Computed values

[r²SCAN] β-Ga2O3 (C2/m), Mo on Ga's site, on the Ga site with 4 O neighbours at a mean 1.84 Å, net spin 0 μB at charge +3 and 1 μB at charge +2, in a metastable form at charge +2 (remark: the host also self-traps holes; such energies were too low in their lab check): vertical photoionization energy for hole emission from charge state +3 = 2.21 eV
[r²SCAN] zircon-type hafnium silicate, silicon on the hafnium site, total spin moment of 1 μB in the -1 charge state and 0 μB in the -2 charge state (remark: such energies were too low in their lab check): vertical photoionization energy for electron emission from charge state -2 = 2.76 eV, vertical PL energy, valence band hole captured by the defect at q = -2 = 3.23 eV
[r²SCAN] diamond cubic Si (Fd-3m), interstitial C, net spin 0 μB at charge 0 and 1 μB at charge -1 (remark: such energies were too low in their lab check): vertical photoionization energy for electron emission from charge state -1 = 0.21 eV, vertical PL energy, valence band hole captured by the defect at q = -1 = 0.56 eV, vertical photoionization energy for hole emission from charge state 0 = 0.76 eV
[r²SCAN] HfO2 (Pca21), W on Hf's site, net spin 2 μB at charge -2 and 1 μB at charge -3 (remark: one charge is never the lowest (negative U); such energies were too low in their lab check): vertical photoionization energy for electron emission from charge state -3 = 1.86 eV, vertical PL energy, valence band hole captured by the defect at q = -3 = 3.08 eV